First-principles data

compound & case & functional & remark & no. of unpaired electrons for defect charge +1 & no. of unpaired electrons for defect charge 0 & no. of unpaired electrons for defect charge -1 & local magnetic moment on the Y atom in charge state +1, within its PAW sphere [μB] & local magnetic moment on the Y atom in charge state 0, within its PAW sphere [μB] \\
\hline
4H-SiC & Y at the Si position, at the 2a Wyckoff position with 4 C nearest neighbours, average distance 1.88 Å & DFT (r2SCAN) & the spin is unsure & 2 & 1 & 0.0 & 0.36 & 0.18 \\